First-principles data

At the DD-RSH-CAM level, Na_i in rock salt lead selenide shows a distance between Na and its nearest neighbor Se in the +1 charge state of 2.76 Å.